DFT results

Calculations on Zn5S2Se2Te in Imm2 with DFT-LDA (remark: doubtful) yield a directionally averaged hole effective mass (harmonic mean) of 0.396 m_0.